slab model of the monoclinic HfO<sub>2</sub> (110) surface (P21/c, free-standing, 8 cation layers), uncapped, biaxial strain: -1.5% by HSE06 on r2SCAN+rVV10 geometries (remark: this method missed its lab check; the k-mesh can miss a band edge) -> IE from the bulk valence band edge (two-face mean) 6.98 eV
a free-standing (110) film of 6 cation layers cut from tetragonal (P42/nmc) Hf0.5Zr0.5O2, indexed on a 3.6 × 3.6 × 5.2 Å cell, Hf and Zr in alternate planes, with 2 H2O taken up on each face per 26 Å² cell by r2SCAN+rVV10 (remark: the same calculation in HSE06 missed its lab check; it may have no barrier to the lower form; sensitive to the arrangement of H; only metastable; the k-mesh can miss a band edge) -> IE from the bulk valence band edge (two-face mean) 6.04 eV
free-standing (100) slab of tetragonal (P42/nmc) ZrO<sub>2</sub> with 8 cation layers, indices w.r.t. 3.6×3.6×5.2 Å cell, O swapped for 2 Cl on both sides, 1× per side per 37 Å² by one-shot HSE06 on r2SCAN+rVV10 orbitals and geometries (remark: not checked against measurements; the k-mesh can miss a band edge) -> energy from the valence band maximum to the vacuum level (average of both surfaces) 8.90 eV, electron affinity χ (two-surface average) 3.87 eV, computed energy gap (counting any surface states) 5.04 eV